formula & space group & system & experiment & functional & remark & result \\
\hline
HfNb2N3 & I4/mmm & on the lattice of HfZr2N3 & - & GGA-PBE & - & calculated band gap 0.00 eV \\
intermetallic RhNiAg$_{2}$ & P4/mmm & - & - & r²SCAN & doubtful: it includes the strain energy of another functional's geometry & formation energy 0.33 eV/atom \\
intermetallic Ti$_{2}$Cd & I4/mmm & - & - & r²SCAN & doubtful & mean Fermi velocity 2.573 10⁵ m/s \\
BaPb$_{3}$Se$_{4}$ (barium lead selenide) & Pm-3m & - & - & GGA-PBEsol & - & longitudinal speed of sound in a polycrystal 3.333 km/s; transverse speed of sound in a polycrystal 1.832 km/s; elastic Debye temperature 195.3 K \\
PtAgCu2 & I-4m2 & - & - & GGA-PBEsol & - & elastic constant C13 159.4 GPa; elastic constant C33 227.2 GPa; elastic constant C44 63.33 GPa; Drude plasma energy (mean over directions) 6.563 eV; Drude plasma energy (in the basal plane) 6.552 eV; Drude plasma energy (along c) 6.586 eV \\
MgGeO$_{2}$ & R-3m & - & - & r²SCAN & - & formation energy -1.70 eV/atom \\
B2 RbI & - & - & RbI (phase not stated): electron mass = 0.72 m_e (polaron mass, at 5 K or lower, cyclotron resonance) & r²SCAN & - & electron effective mass 0.30 m_e \\
ordered Si$_{0.5}$Sn$_{0.5}$ & P6$_{3}$mc & +2.25% biaxial strain in the (0001) plane & - & r²SCAN & - & strain normal to the (0001) plane -0.689 % \\